First-principles data

According to vdW-DF2, tricarbonyl(2,3-dimethylbutadiene)ruthenium adsorbed on bare RuAl(110) (coverage 1.00 per nm², reacted: split into RuC8H10O2 (on Al and Ru) and CO (on Ru), 1 Ru-C bond opened) (remark: the same calculation in r2SCAN+rVV10 missed its lab check; other products may be lower) has a reactive chemisorption energy, gas-phase reference (negative = exothermic) of -1.88 eV.
At the ωB97M-V//r2SCAN+rVV10 level, the reaction O-SiH(NMe2)2* + H2O → O-SiH(NMe2)(OH)* + HNMe2 (co-reactant's ligand exchange; following O-H* + SiH(NMe2)3 → O-SiH(NMe2)2* + HNMe2; the grafted Si is bonded to one O of the surface) on amorphous SiO2 with 4.1 OH per nm² (1.45 nm² cell) (remark: not checked against measurements; one patch of a glass that a learned potential made; the by-product is still bonded) shows an E(adsorbed products) − E(separated reactants), before desorption of -0.44 eV and an E_des of the gaseous product of 0.18 eV.
At the ωB97M-V/C-PCM//B3LYP-D4 level, the aqueous cleavage of the Al-O bond of Al(OH)2(H2O)-OSi(OH)3 (a cluster model of a silicate of Al) by HF2⁻ with NH4⁺ (3 further explicit waters, etchant at 1 mol/L, its parts already together, a path on which the metal first binds the new group) (remark: this method missed its lab check; the change with temperature is unreliable; the metal has fewer neighbors than in many solids, so may react far more easily than its film; the metal may hold too few waters; ωB97M-V's barriers on metals are below measured ones; forms with a further bridge, which can be much lower, were left out) shows a log10 of the pseudo-first-order Eyring rate constant per bond in s⁻¹ at 80 °C and 1 mol/L preassociated etchant of 3.0.
At the r2SCAN on r2SCAN+rVV10 geometries level, an N atom (bonded to 2 C and Zr; one of 4 alike) of gaseous tetrakis(ethylmethylamido)zirconium (Zr(NEtMe)4) (gas phase, single molecule) shows a ground-state QTAIM charge of N of -1.32 e and a final-state Bader charge of N, including the core-hole charge of -1.21 e.
According to PBEsol ΔSCF on r2SCAN+rVV10 geometries, a C atom (bonded to 3 H and Al) of intact adsorbed AlMe2Cl on bare, unpassivated NiSi(010) (space group No. 62, Pnma setting, b shortest) (at a coverage of 0.89/nm²) (remark: not checked against measurements; the thin slab distorts; the surface is metastable, as it has a lower form; at best metastable, as a reacted form is lower) has a C 1s binding energy shift relative to C bonded to 3 H and Al in gas-phase AlMe2Cl, with the work function of the adsorbate-free surface added of -1.62 eV.
At the LAK with a full core hole on r2SCAN geometries level, an O atom (neighbours In at 2.06 Å (which has 4 O), Zn at 2.16 Å (5 O), In at 2.21 Å (6 O), In at 2.24 Å (6 O)) in amorphous InGaZnO4 (defect-free quenched configuration #8, spectral broadening 1 eV, measured ZnO peak used as the energy calibration standard) (remark: not checked against measurements; a learned potential made the glass) shows an O K-edge XANES peak height (absolute cross section, peak 1 of 2) of 0.88 Mb and an O K-edge XAS peak cross-section (peak 2 of 2) of 0.79 Mb.
According to one-shot HSE06 on r2SCAN+rVV10 orbitals and geometries, a substrate-free HfO2 film 8 cation layers thick, cut parallel to the (100) plane of the tetragonal P42/nmc crystal (planes indexed using lattice constants 3.6, 3.6, 5.2 Å, after adsorption of 3 HCl on each face of the 37 Å² cell) (remark: not checked against measurements; some molecules are loosely bound and turn easily; sensitive to the arrangement of H; the k-mesh can miss a band edge) has an ionization energy averaged over both surfaces of 8.46 eV, an EA (average of both surfaces) of 3.02 eV and a calculated VBM–CBM gap (counting any surface states) of 5.43 eV.
According to transition-state theory on r2SCAN+rVV10, the reaction BuCCH → C6H9* + H* (by C-H scission; BuCCH = 1-hexyne) on clean W(110) (at a gas pressure of 10 Pa, in a 1.13 nm² simulation cell) (remark: this method missed its lab check on sticking probabilities; assumes that the H is carried off) has a log10 of the net turnover frequency in s⁻¹ at 150 °C, neglecting competing reactions of 0.7, a log10 of the net turnover frequency in s⁻¹ at 250 °C, neglecting competing reactions of 3.1, a log10 of the net turnover frequency in s⁻¹ at 350 °C, neglecting competing reactions of 4.2 and a log10 of the net turnover frequency in s⁻¹ at 450 °C, neglecting competing reactions of 4.3.
According to HSE06 on r2SCAN+rVV10 geometries, a freestanding Hf0.5Zr0.5O2 membrane with (100) faces and 8 cation layers, derived from the polar oIII polymorph (Pca2_1) (Ps along c, interleaved Hf and Zr atomic layers, double-sided H2O adsorption, 2 per side per 26 Å² cell) (remark: not checked against measurements; sensitive to the arrangement of H; the k-mesh can miss a band edge) has an electron affinity of the P+ face measured from the bulk EC of 1.14 eV and a χ (bulk CBM, P⁻ surface) of 1.58 eV.
At the r2SCAN+rVV10//rev-vdW-DF2 level, the reaction Co(Cp)* → Co* + (Cp)* on Si-terminated CoSi2(111) precovered with 16.1 Si per nm² (surface cell area 1.12 nm²) (remark: this method puts whole depositions too far uphill) shows a reaction energy at infinite separation of the adsorbed species of 1.24 eV.
At the DFT-HSE06 level, a Mg–vacancy defect pair (Mg_{Al}–Vac_{Al}) in alpha-alumina (R-3c, No. 167) (charge -1, spin 1/2, about C1 symmetry, nucleus: O with 4 Al at 1.85 to 2.08 Å, 2.28 Å from the atom with the most spin) (remark: the ground state is unsure) shows a smallest-magnitude principal value of the ¹⁷O hyperfine tensor of -11.3 MHz, a ¹⁷O HFC principal value Aii (second largest in magnitude) of -11.5 MHz, a largest-magnitude principal value of the ¹⁷O hyperfine tensor of -84.9 MHz and a core-polarisation term of the isotropic ¹⁷O HFCC of 20.0 MHz.
At the PBE0-D3(BJ)//ωB97X-D3(BJ) level, the gas-phase dissociative electron attachment e⁻ + Si(NMe2)(OMe)2 → Si(NMe2)(OMe) + OCH3⁻ (remark: not checked against measurements) shows a 0 K thermochemical threshold energy of 1.32 eV.
According to r2SCAN+rVV10//rev-vdW-DF2, the reaction Ru(CH3C(CH2)CHC(CH2)CH2)(EtCp)* → Ru(EtCp)* + CH3C(CH2)CHC(CH2)CH2* on Ru(10-15) (remark: the same calculation in rev-vdW-DF2 missed its lab check) has a forward barrier Ea,fwd, referenced to the adsorbed reactant of 0.15 eV.
According to transition-state theory on r2SCAN+rVV10, SiHCl3 adsorbed on Si(110), with one H on each top Si atom (1.25 nm² cell, gas at 10 Pa) (remark: not checked against measurements) has a lg θeq for molecular adsorption at 250 °C, with no reactions considered of -9.8.
At the ωB97X-D3(BJ) level, the reactant complex of the gas-phase reaction HfCpCl3 + C6H5OH → Hf(OC6H5)Cl3 + CpH (singlet; second reactant: a molecular model of a phenolic hydroxyl; surface modeled: an oxidised carbon mask, or a resist) shows a H–C separation for the bond created by the reaction of 3.31 Å and a Mayer bond order of the H–C bond formed in the reaction of 0.00.
At the DFT-r2SCAN level, F interstitial in amorphous In-Ga-Zn-O (In:Ga:Zn = 4:2:3) (defect charge -1, fluoride anion with In–F bonds of 2.09 Å and 2.09 Å) (remark: a learned potential made the glass) shows a wavenumber of the highest harmonic normal mode of the defect in a frozen host of 495 cm-1 and a net charge on that F (Bader partitioning) of -0.78 e.
At the r2SCAN+rVV10 level, atomic N adsorbed on bare θ-TaN(0001), ending in Ta (surface coverage 1.12 /nm²) (remark: the surface is metastable, as it has a lower form) shows a net QTAIM charge of the adsorbate of -1.48 e, a work function change upon adsorption of -0.03 eV and a size of the Hirshfeld-partitioned spin moment on the adsorbed species of 0.00 μ_B.
At the ωB97X-D3(BJ) level, the exchange reaction SiH3N(CH3)2(g) + BCl3(g) → SiH2ClN(CH3)2(g) + BHCl2(g) shows a r(Si–H) of the reacting bond in the first reactant of 1.49 Å, a MBO(Si–H) for the reacting bond in the first reactant of 0.95, a Hirshfeld stockholder charge of the first reactant's silicon atom of 0.34 e, a R_B–Cl (reacting bond in reactant 2) of 1.74 Å, a Mayer bond order of the second reactant's reacting boron–chlorine bond of 1.33 and a q_Hirshfeld(B) in reactant 2 of 0.16 e.
At the DFT-r2SCAN level, a Zn atom (neighbours O at 1.88, 1.88, 2.11 and 2.25 Å; nearest metal Ga at 2.99 Å; 2.56 Å from the defect) at an O vacancy (charge +2; the missing O was bonded to 1 Ga and 2 Zn; nearest metals Ga at 1.8 Å, Zn at 2.6 Å, Zn at 3.0 Å, Zn at 3.3 Å and Zn at 3.5 Å) in a-InGaZnO (In:Ga:Zn = 1:3:6) (remark: such values missed their lab check; a learned potential made the glass; includes a lasting rearrangement of the glass) shows a ⁶⁷Zn quadrupole coupling C_Q (eQV_zz/h) of -32.4 MHz and a quadrupolar asymmetry of 0.86.
At the r2SCAN+rVV10//rev-vdW-DF2 level, O/RhAl(110) adlayer system with atomic O on the mixed Al/Rh termination (surface cell area 1.01 nm²) (remark: not checked against measurements; the surface itself rearranges; at best metastable in rev-vdW-DF2; lies above a mixture of thinner and denser layers in rev-vdW-DF2; may be far too high, as forms that rebuild the surface were set aside) shows an average formation energy per adsorbate at a coverage of 13.8 nm⁻², relative to gas-phase O2 of -2.68 eV.
According to r2SCAN with HSE06 band edges, an Au interstitial defect in beta-silicon nitride (under the most favourable growth conditions for the dopant, Δμ_Au = 0 eV relative to the elemental phase) (remark: a lower state may be missing; not checked against measurements) has a defect formation energy at the valence band maximum (q = +2) of 1.71 eV, a defect formation energy at the valence band maximum (q = +1) of 1.61 eV, a defect formation energy at the valence band maximum (q = 0) of 4.80 eV, a defect formation energy at the valence band maximum (q = -1) of 8.20 eV and a defect formation energy at mid-gap of 4.50 eV.
At the ωB97M-V//ωB97X-D3(BJ) level, the gas-phase dissociative electron attachment e⁻ + BMeCl2 → BCl2⁻ + CH3 (remark: not checked against measurements) shows a 0 K thermochemical threshold energy of 3.19 eV.
According to r2SCAN+rVV10, polar orthorhombic (Pca21) ZrO2 with Sc on 12.5% of the cation sites and F on 6.25% of the anion sites (zero external stress, one Zr28Sc4O60F4 SQS supercell, one domain, index 1 for the long axis and 3 for the polar axis, pointing along P relative to fluorite) (remark: not checked against measurements) has a C44 of 83 GPa, a C55 of 85 GPa and a C66 of 117 GPa.
According to r2SCAN+rVV10, wurtzite Al0.67Sc0.33N in which Be replaces 2.08% of the cations and O replaces 2.08% of the anions (unstressed single-domain crystal, disorder represented by a single Al31Sc16BeN47O quasirandom cell) (remark: not checked against measurements) has a piezoelectric stress constant e33 of 2.58 C/m², a piezoelectric stress constant e31 of -0.70 C/m², a piezoelectric stress constant e15 of -0.22 C/m² and a piezoelectric stress constant e31,f of a clamped thin film of -2.32 C/m².